Computed values

At the DFT (r2SCAN) level, Pd3Pt4Al (I4/mmm) shows a magnetic moment on the platinum atom of 0.08 Bohr magnetons. According to DFT (r2SCAN), CoIr4Ga5 (P4/mmm) has a Co-3d N(EF) per eV per Co atom of 0.34, an Ir-5d N(EF) per eV per Ir atom of 0.20, a Ga-4s N(EF) per eV per Ga atom of 0.043 and a Ga-4p N(EF) per eV per Ga atom of 0.074. At the DFT (r2SCAN) level, Ge1 Ni14 V1 (P4/mmm) shows a net magnetization of 0.42 T and a P(EF) of -72 %. At the DFT (r2SCAN) level, Cu1 Rh3 Zr8 (P4/mmm) shows a 400–700 nm absorption cross section per volume of a sphere in water in the small-particle limit of 13 μm²/μm³ and a 700–1350 nm absorption cross section per volume of a sphere in water in the small-particle limit of 4.6 μm²/μm³. According to r²SCAN+U+rVV10, Fe2 I8 Na1 Tl1 (C2/m) has a magnetic moment of 0.00 μB per atom. According to DFT (r2SCAN), Ge1 Li2 Ra1 S4 (I-42m) has an average net Bader charge per Li atom of 0.90 e, an average net Bader charge per Ra atom of 1.54 e, an average net Bader charge per Ge atom of 1.46 e and an average net Bader charge per S atom of -1.20 e. At the DFT (r2SCAN) level, Cd1 Pd1 Sm1 (P-62m) shows a number of electrons in occupied 5d states per Sm atom of 2.3, a DOS-weighted average of E − EF over occupied Sm 5d states of -2.13 eV, a number of electrons in occupied 4d states per Pd atom of 9.4, a DOS-weighted average of E − EF over occupied Pd 4d states of -3.23 eV, a number of electrons in occupied 4d states per Cd atom of 9.9 and a DOS-weighted average of E − EF over occupied Cd 4d states of -9.03 eV. According to DFT (r2SCAN), N4 Pu2 U1 Y1 (P2/m) has a magnetic moment on the yttrium atom of 0.04 Bohr magnetons and a magnetic moment on the uranium atom of -0.45 Bohr magnetons. At the r²SCAN+rVV10 shifted to the HSE06 gap level, BaYCl5 (C2/c) shows a refractive index at 34° from [001] at a wavelength of 589 nm of 1.75, an index of refraction for b-polarized light (589 nm) of 1.78 and an index of refraction at 55° to the a-axis for a wavelength of 589 nm of 1.80. At the r²SCAN+U level, Cr1 F5 Ga1 (C2/c) shows a Curie-Weiss temperature θCW of -4.4 K. At the DFT (r2SCAN) level, AlTaO4 (I41md) shows a calculated energy gap of 3.22 eV. According to r²SCAN+U, F6 Fr1 Ni1 Zn1 (Imma) has a magnitude of the spin contribution to the nickel magnetic moment in the presence of SOC of 0.96 Bohr magnetons. At the hybrid DFT (HSE06) level, As1 N1 Ni1 Pu1 (P4/nmm) shows a calculated energy gap of 0.00 eV. According to r²SCAN+U, Cu1 Mg2 O8 P2 (P-1) has a magnetic moment on the copper atom of 0.73 Bohr magnetons. At the DFT (r2SCAN) level, Au1 In5 La6 (Immm) shows a magnetic moment on the gold atom of 0.05 Bohr magnetons. At the DFT (r2SCAN) level, Cu1 Mo2 Ni6 (P42/mnm) shows a Mo-4d N(EF) per eV per Mo atom of 0.56, a Ni-3d N(EF) per eV per Ni atom of 0.46 and a Cu-3d N(EF) per eV per Cu atom of 0.16.